Calculated properties

When Y2GaN3 (space group P-3m1) is calculated with DFT-PBEsol, the mean electron effective mass is 0.33 m_e. When Pt$_{3}$As (space group I4/mmm, no. 139) is calculated with rSCAN, the density of states within about 0.4 eV of the Fermi level is 0.500 states/eV per atom. We ran PET-OMAD-S+D3(BJ) (machine-learned potential) on a 2D slab of InGaTe$_{2}$ (bilayer, parallel stacking, Te above a hollow site) and found that its binding energy of the two layers is 0.497 J/m². We ran optB88-vdW on Zr$_{2}$Ta$_{2}$Si$_{3}$Ge (space group Pm, no. 6) and found that its calculated band gap is 0.00 eV.